Ba4Ga3Si (space group Pmm2)
functional: r²SCAN
elastic stiffness constant C44: 14.8 GPa
elastic stiffness constant C55: 11.8 GPa
elastic stiffness constant C66: 25.3 GPa

RuPt2Sn4 (space group R-3m)
functional: r²SCAN
principal component of the electric field gradient at the ruthenium site: -9.05 ×10²¹ V/m²
ruthenium electric field gradient (EFG) asymmetry parameter: 0.00
unsigned quadrupole coupling constant (QCC) of Ru: 101 MHz
maximum ruthenium nuclear quadrupole resonance (NQR) frequency: 30.2 MHz

LaRhCuSn2 (space group P4/nmm)
functional: r²SCAN
interband ε2 at 3 eV: 9.4
interband ε2 at 5 eV: 8.0

Lu3BiSn4O14 (space group R-3m)
functional: r²SCAN
energy above the convex hull: 7 meV atom⁻¹
cohesive energy of the solid: 5.59 eV per atom
theoretical density: 8.51 g/cm3
ΔHf (incl. SOC): -2.465 eV per atom

InGeAsS (space group P3m1)
functional: r²SCAN+rVV10
shear modulus of elasticity: 20.5 GPa
E-modulus: 50.8 GPa
Poisson ratio: 0.24
theoretical density: 4.84 g/cm3
bulk modulus under hydrostatic loading: 25.3 GPa
elastic anisotropy (universal index): 3.4

ScRu2Ge2 (space group I4/mmm)
functional: r²SCAN
unsigned quadrupole coupling constant (QCC) of Ru: 61.2 MHz
maximum ruthenium nuclear quadrupole resonance (NQR) frequency: 18.3 MHz
principal component of the electric field gradient at the germanium site: 5.16 ×10²¹ V/m²
germanium electric field gradient (EFG) asymmetry parameter: 0.00
unsigned quadrupole coupling constant (QCC) of Ge: 24.5 MHz
maximum germanium nuclear quadrupole resonance (NQR) frequency: 4.08 MHz

TiV2Ru3 (space group P4/mmm)
functional: r²SCAN
unsigned quadrupole coupling constant (QCC) of V: 0.559 MHz
maximum vanadium nuclear quadrupole resonance (NQR) frequency: 0.120 MHz

TaNb2W (space group F-43m)
functional: r²SCAN
shear modulus of elasticity: 51.3 GPa
E-modulus: 143 GPa
Poisson ratio: 0.39
theoretical density: 13.2 g/cm3
bulk modulus under hydrostatic loading: 215 GPa
elastic anisotropy (universal index): 0.51

La2IrPt3Sb4 (space group P-4m2)
functional: r²SCAN
dNN(Pt–Sb): 2.61 Å
dNN(Ir–Sb): 2.68 Å
dNN(La–Ir): 3.40 Å

BaAuAs (space group P63/mmc)
functional: r²SCAN+rVV10
interband ε2 at 3 eV: 9.1
interband ε2 at 5 eV: 7.7

Y2ScSnC (space group P4/mmm)
functional: r²SCAN
average Bader volume of Y: 16.4 Å^3
average Bader volume of Sc: 12.8 Å^3
average Bader volume of Sn: 44.1 Å^3
average Bader volume of C: 19.1 Å^3

Y2NBr2Cl (space group C2/m)
functional: HSE06
theoretical direct band gap: 3.52 eV
theoretical band gap with SOC: 2.93 eV

Al2TiBr8 (space group Pnnm)
functional: r²SCAN+U+rVV10
elastic stiffness constant C44: 6.5 GPa
elastic stiffness constant C55: 5.5 GPa
elastic stiffness constant C66: 9.0 GPa

K2NaThF8 (space group Pmmm)
functional: r²SCAN
energy distance to the opposite-spin VBM: 0.11 eV

C14H7F4NO (space group P-1)
functional: r²SCAN+rVV10
dNN(C–H): 1.08 Å
dNN(C–F): 1.33 Å
dNN(C–N): 1.33 Å
dNN(C–O): 1.35 Å
shortest C–C distance: 1.36 Å

BaYAu2Ge2 (space group P-3m1)
functional: r²SCAN
ε′(633 nm): 0.28
ε2 at 633 nm: 20

CaCuSb (space group P63/mmc)
functional: r²SCAN
interband ε2 at 0.5 eV: 0.00
interband ε2 at 0.75 eV: 0.00
interband ε2 at 1 eV: 0.05
interband ε2 at 1.25 eV: 0.34
interband ε2 at 1.5 eV: 1.6
interband ε2 at 2 eV: 25

Li2CaNpSe4 (space group P2/m)
functional: r²SCAN
net spin moment: 0.0 Bohr magnetons per atom

ZrH2Cl3 (space group P63/mmc)
functional: r²SCAN+rVV10
unsigned quadrupole coupling constant (QCC) of H: 0.224 MHz
maximum hydrogen nuclear quadrupole resonance (NQR) frequency: 0.168 MHz
principal component of the electric field gradient at the chlorine site: -4.05 ×10²¹ V/m²
chlorine electric field gradient (EFG) asymmetry parameter: 0.38
unsigned quadrupole coupling constant (QCC) of Cl: 7.99 MHz
maximum chlorine nuclear quadrupole resonance (NQR) frequency: 4.09 MHz

Ag2Au3Ga2 (space group C2/m)
functional: r²SCAN
dNN(Au–Ga): 2.55 Å
dNN(Ag–Ga): 2.82 Å

Sr3Sn2Ge2 (space group Immm)
functional: r²SCAN
mean interband ε″ (800–2500 nm): 16

Hf2Te (space group C2/m)
functional: r²SCAN
number of electrons in occupied 5d states per Hf atom: 3.1
EF-referenced center of mass of the occupied Hf 5d partial DOS: -1.90 eV
number of electrons in occupied 5s states per Te atom: 1.7
EF-referenced center of mass of the occupied Te 5s partial DOS: -12.52 eV
number of electrons in occupied 5p states per Te atom: 4.3
EF-referenced center of mass of the occupied Te 5p partial DOS: -4.21 eV

SrPd2In (space group R-3m)
functional: r²SCAN
electronic DOS at the Fermi energy: 0.45 per eV per atom

PoS (space group P1)
functional: r²SCAN
band gap Eg neglecting spin-orbit coupling (r2SCAN): 0.80 eV